Computed values

Sr2SiO4 (P21/m), (010) surface, 14.2 Å film; HSE06; ionization potential (IP): 6.6 eV
germanium dioxide (GeO2) (C2/m), (001) slab, 19.6 Å film; SOGGA (remark: doubtful: it includes the strain energy of another functional's geometry); surface formation energy: 0.6 J m⁻²
(11-20) In3Ga2As4Sb surface (R3m), 4.2 Å film; r²SCAN+rVV10; ionization potential (IP): 5.3 eV
neodymium chromate(V) (NdCrO4) (I41/amd); PBEsol+SOC; net spin moment: 0.7 μB/atom
ZrPtSe2Te2 (Cm); r²SCAN+D3(BJ); density of states N(E) averaged over approximately EF ± 0.2 eV: 0.170 states/eV per atom
RuPd3Si2Ge2 (Pm); revTPSS (remark: doubtful: it includes the strain energy of another functional's geometry); ΔE_mix vs. Pm RuPd3Ge4 and Pm RuPd3Si4: 23.64 meV atom⁻¹
NaAuSe2 (P21/c), neutral vacancy on the gold sublattice, 32-atom cell, from the pure elements; r2SCAN; energy of formation: 2.0 eV
Zr2CuS4 (I41/amd), neutral vacancy on the copper sublattice, 28-atom cell, from the pure elements; LDA (remark: doubtful: it includes the strain energy of another functional's geometry); energy of formation: 0.0 eV
Ta3ZnC2 (P63/mmc), Ti substituting for Ta (6-fold site), 1 in 24; r²SCAN+SOC; ΔE_sub: -0.9 eV
Au4GaSnSb2 (I4/mmm); r2SCAN (remark: doubtful); density of states N(E) averaged over approximately EF ± 0.2 eV: 0.467 states/eV per atom
(001) Pt6Ni5Zn surface (Immm), 5.7 Å film; PBEsol; work function: 5.4 eV
(11-20) In2Al3P5 surface (R3m), 6.0 Å film; MACE-MPA-0 (machine-learned potential); surface formation energy: 0.7 J m⁻²
(010) CsGaCl3 surface (P-1), 6.6 Å film; HSE06; electron affinity (EA): 1.4 eV
(100) Ca2Mg5Y surface (I4/mmm), 8.0 Å film; r²SCAN+D3(BJ)-ATM; computed bandgap: 0.0 eV
(010) TlHfS2F surface (P21/m), 3.6 Å film; HSE06; computed direct band gap: 3.014 eV
(001) Ti2Mo surface (I4/mmm), 4.7 Å film; LDA; density of states N(E) averaged over approximately EF ± 0.2 eV: 1.395 states/eV per atom